{"formula": "reaction in which ClO⁻ in water oxidizes the silicon–silicon bond of the Si model cluster Si(SiH3)2F-SiH3", "case": "stepwise oxidation mechanism, 3 additional explicit waters, etchant concentration 1 mol/L", "xc": "B3LYP-D4/C-PCM", "remark": "this method missed its lab check; rough, as its top isn't a saddle; only the oxidant's O transfer was searched, and its Cl transfer may be much faster", "Gibbs free energy increase at 25 °C between the two points that define the ωB97M-V barrier [kJ/mol]": 41.6}
{"formula": "RhCl(CO)2* dissociation into RhCl(CO)* and CO* on Si-precovered Rh(211) (3.7 Si/nm²)", "case": "slab cell with a surface area of 1.07 nm²", "xc": "rev-vdW-DF2", "remark": "this method missed its lab check on clean surfaces' barriers; the clean surface's value is doubtful", "ΔE_TS relative to the clean surface (gas-phase reference for both) [eV]": -0.10}
{"formula": "β-Ga2O3 (010) surface without adsorbates", "case": "surface Ga atom (bonded to 3 O, and to Cl of the adsorbate; 0.1 Å above the adsorbate-free surface's top heavy atom; Ga-O 1.77 to 1.91 Å, Ga-adsorbate Cl 2.30 Å; one of 2 alike) beside reacted ZrCl4 (split into Cl3Zr (on Ga and O) and Cl (on Ga)), surface coverage 0.73 nm⁻²", "xc": "PBEsol ΔSCF on r²SCAN+rVV10 geometries", "remark": "its lab check passed, but had no case like this; the surface is metastable, as it has a lower form; other products may be lower", "Ga 2p3/2 CLS relative to the substrate component [eV]": 0.13}
{"formula": "AlAs", "sg": "F-43m, no. 216", "case": "Al primary knock-on atom (PKA), PKA coordinated by 4 As, 144-atom supercell, 0 K, recoil about 3° off [110] and 38° from the direction to a bonded neighbor, impact parameter 0.2 Å with the Al atom 4.0 Å ahead, single trajectory, PKA energy 11.9 eV", "xc": "r²SCAN molecular dynamics", "final N_vac(Al)": 1, "final N_vac(As)": 0.00, "number of displaced atoms remaining (interstitial, off-site or antisite)": 1, "like-atom replacement count": 0.00, "distance between the initial and final positions of the primary knock-on atom (PKA) [Å]": 4.8}